With r²SCAN, we obtain for the Ge-C pair (Ge on Si's site and C off-centre on a vacant Ni site) in NiSi (space group Pnma) (MnP type structure, 96-site supercell) (remark: not checked against measurements; may include binding to the vacancy beside C; only an order of magnitude, with no vibrational entropy) a log10 of the equilibrium association constant K = [XY]/([X][Y]) in dilute solution at 100 °C (pair and free-solute concentrations per host atom) of 2.5 and a log10 of the equilibrium association constant K = [XY]/([X][Y]) in dilute solution at 400 °C (pair and free-solute concentrations per host atom) of 1.7. With optB86b-vdW on r²SCAN geometries, we obtain for vacancy-mediated iridium diffusion in TiAl$_3$ (space group I4/mmm) (starting from an Ir_Al–V_Al pair, whose minimum-energy arrangement puts Ir on the Ti sublattice) (remark: the same calculation in r2SCAN missed its lab check) an extrinsic diffusion activation energy (fixed vacancy concentration) of 0.93 eV.